Simulation summary

triclinic Zn4Mg2Se4STe [P1] by r²SCAN+D3(BJ)-ATM => ε_∞ (isotropic average) 5.660, n_∞ (orientational average) 2.379